Within r2SCAN, GaLa2Ni3Si4 [P-4m2] is found to have an absorptive part of the interband relative permittivity at 3 eV of 14 and an absorptive part of the interband relative permittivity at 5 eV of 13.

Ba2Cu6GaAl [R-3m] was studied in r2SCAN, where its (ρλ)_max (worst transport axis) equals 20.3 ×10⁻¹⁶ Ω m².

AlSe8Ti4 [F-43m] was studied in HSE06, where its maximum absolute site-projected moment within Ti spheres equals 0.68 μB.

Within r2SCAN+U, Mg3Ni3MnO8 [R-3m] is found to have a dNN(Mn–O) of 1.91 Å, a dNN(Mg–O) of 2.08 Å and a dNN(Ni–O) of 2.10 Å.